We ran DFT (r2SCAN) on Ta2MoCo in Fm-3m and found that its ħω_p is 4.79 eV, its rms Fermi velocity ⟨v_F²⟩^(1/2) is 4.79 ×10⁵ m/s, its electrical resistivity times electron MFP is 10.9 ×10⁻¹⁶ Ω m² and its spin polarization of the current is 40 %.